Computed values

With DFT-HSE06, we obtain for a neutral barium vacancy (V_Ba) (next to 2 S, 3 Se and 1 Te) in Ba6SSe3Te2 (space group C2/m) (36-atom supercell, referenced to the pure elements) (remark: doubtful: it includes the strain energy of another functional's geometry) a defect formation energy of 7.4 eV. Calculations on a neutral silver-on-indium antisite (Ag_In) in Ga2InAg (space group P4/mmm) (32-atom supercell, referenced to the pure elements) with vdW-DF3-opt1 (remark: doubtful: it includes the strain energy of another functional's geometry) yield a defect formation energy of 0.1 eV. With DFT-PBEsol, we obtain for a neutral magnesium-on-palladium antisite (Mg_Pd) (6-fold site) in PdZrMg (space group P31m) (27-atom supercell, referenced to the pure elements) a defect formation energy of 2.4 eV. Calculations on a neutral oxygen vacancy (V_O) in CoCdC2O6 (space group R-3) (40-atom supercell, referenced to the pure elements) with DFT-PBEsol yield a defect formation energy of 4.4 eV. With DFT-PBEsol, we obtain for a neutral Ge vacancy (site 3 of 3) in CaRhGe2 (space group C2/m) (32-atom cell, from the pure elements) a defect formation energy of 2.0 eV. With MACE-MPA-0 (machine-learned potential), we obtain for a neutral magnesium vacancy (V_Mg) in MgLa2CBi (space group P4/mmm) (40-atom supercell, referenced to the pure elements) a defect formation energy of 1.1 eV. With DFT-PBEsol, we obtain for a neutral bismuth-on-tin antisite (Bi_Sn) in BiSnFe2O6 (space group R3) (40-atom supercell, referenced to the pure elements) (remark: not the ground state) a defect formation energy of 0.9 eV. Calculations on a neutral sulfur-on-arsenic antisite (S_As) (site 1 of 2) in Y8SiAs4S3 (space group R-3m) (32-atom supercell, referenced to the pure elements) with SOGGA (remark: doubtful: it includes the strain energy of another functional's geometry) yield a defect formation energy of -0.9 eV. Calculations on a neutral oxygen vacancy (V_O) (next to 4 Ca and 2 Sr) in CaSrO2 (space group P4/mmm) (32-atom supercell, referenced to the pure elements) with DFT-HSE06 (remark: doubtful: it includes the strain energy of another functional's geometry) yield a defect formation energy of 6.4 eV. With SevenNet-0 (machine-learned potential), we obtain for a neutral selenium vacancy (V_Se) (next to 2 Cr and 1 Se) in AuCrSe4 (space group P2/m) (24-atom supercell, referenced to the pure elements) a defect formation energy of 0.8 eV. Calculations on a neutral hydrogen interstitial (H_i) in Zn8Ca3Sr (space group P3m1) (36-atom supercell, referenced to the pure elements) with DFT-r2SCAN yield a defect formation energy of -0.1 eV. Calculations on the neutral calcium self-interstitial (Ca_i) in BiSnCa2O6 (space group R3) (30-atom supercell, referenced to the pure elements) with DFT-r2SCAN (remark: doubtful) yield a defect formation energy of -3.2 eV. Calculations on a neutral ruthenium-on-rhodium antisite (Ru_Rh) (site 2 of 2) in Al6CoRh3Ru2 (space group I4/mmm) (24-atom supercell, referenced to the pure elements) with DFT (LDA) (remark: doubtful: it includes the strain energy of another functional's geometry) yield a defect formation energy of 0.9 eV. With HSE06+D3(BJ), we obtain for a neutral fluorine interstitial (F_i) in YLiB4H16 (space group P-42m) (44-atom supercell, referenced to the pure elements) (remark: doubtful: it includes the strain energy of another functional's geometry) a defect formation energy of -0.1 eV. Calculations on a neutral scandium vacancy (V_Sc) in ZrScLa2As4 (space group P2/m) (32-atom supercell, referenced to the pure elements) with DFT-r2SCAN yield a defect formation energy of 4.8 eV. Calculations on a neutral arsenic-on-indium antisite (As_In) (next to 1 As and 3 P) in In2PAs (space group Pca21) (32-atom supercell, referenced to the pure elements) with DFT-r2SCAN yield a defect formation energy of 1.4 eV.